Simulation summary

Calculations on a Br substitutional on S (BrS) (next to 3 Sn) in monoclinic HfSnS2Se2 [#12] (1-in-8 replacement) with rVV10 (remark: doubtful: it relaxed to a cell whose proportions differ from the given one's by over 8%) yield a substitution energy E_sub of -0.38 eV. Calculations on Cl substituting for Se (site 1 of 2) in BeZnSe2 [Pna21] (1 in 16) with r2SCAN+D3(BJ) (remark: doubtful: it includes the strain energy of another functional's geometry) yield a substitution energy E_sub of 1.71 eV. Calculations on Si substituting for In in Mg2Ni3In3 [P63/mcm] (1 in 12) with r2SCAN+SOC yield a substitution energy E_sub of -0.35 eV. With DFT-PBEsol, we obtain for an Au substitutional on Zn (AuZn) (site 2 of 2) in monoclinic MgSnZn2O4 [#8] (1-in-8 replacement) a substitution energy E_sub of 2.41 eV. Calculations on a Sb substitutional on Si (SbSi) in orthorhombic SrAg2SiTe4 [#23] (1-in-4 replacement) with optB88-vdW (remark: doubtful: it includes the strain energy of another functional's geometry) yield a substitution energy E_sub of 0.89 eV. With rev-vdW-DF2, we obtain for an In substitutional on Al (InAl) (next to 6 Al, 6 Ni and 2 Pt) in orthorhombic PtNi2Al3 [#47] (1-in-12 replacement) (remark: doubtful: it includes the strain energy of another functional's geometry) a substitution energy E_sub of 1.52 eV. Calculations on Zr substituting for Mn in MnAl [P4/mmm] (1 in 16) with MACE-MPA-0 (machine-learned potential) yield a substitution energy E_sub of 0.79 eV. Calculations on a Ge substitutional on N (GeN) in anti-ReO3 Cu3N (1-in-8 replacement) with hybrid DFT (HSE06) (remark: doubtful) yield a substitution energy E_sub of 2.36 eV.